Compound, Space group, Method, Result, experiment
InS, "P6_3/mmc, hexagonal", HSE06, calculated minimum direct band gap 1.70 eV; calculated band gap with SOC 1.70 eV, "InS (orthorhombic, Pnnm): band gap = 1.9 eV; InS (β, orthorhombic): smallest direct gap = 2.58 eV"
V2Re(213) slab, "I4/mmm, tetragonal", r²SCAN, work function φ 4.1 eV, -